{"compound": "GaAlO3", "system": "ultrathin sheet", "method": "PBEsol+D3(BJ)", "remark": "doubtful", "ionization potential (IP) [eV]": 8.48}
{"compound": "MgHgSe2", "space_group": "R3m", "system": "(11-20) surface, 6.4 Å film", "method": "HSE06@PBE", "ionization potential (IP) [eV]": 6.18}
{"compound": "SnS2", "system": "sheet", "method": "DFT-LDA", "ionization potential (IP) [eV]": 6.88}
{"compound": "tetragonal SrPbZrTiO6", "space_group": "I-4", "system": "(100) surface plane, thickness t = 11.4 Å", "method": "HSE06 hybrid DFT", "ionization potential (IP) [eV]": 6.61}
{"compound": "trigonal MoSi3C4", "space_group": "P3m1", "system": "(11-20) surface plane, thickness t = 6.2 Å", "method": "DFT (PBEsol)", "ionization potential (IP) [eV]": 4.98}
{"compound": "r-boron nitride", "system": "ultrathin sheet, number of layers: 3", "method": "rev-vdW-DF2", "remark": "doubtful", "ionization potential (IP) [eV]": 6.04}
{"compound": "CdHgZn2S4", "space_group": "P3m1", "system": "(11-20) surface, 8.0 Å film", "method": "vdW-DF-cx", "ionization potential (IP) [eV]": 5.85}
{"compound": "zinc-blende GaN", "space_group": "F-43m", "system": "(110) surface, 9.6 Å film", "method": "DFT (PBEsol)", "ionization potential (IP) [eV]": 5.84, "lab value": "GaN (P63mc): ionisation energy 7.5 eV (p-type; sum of electron affinity and band gap)"}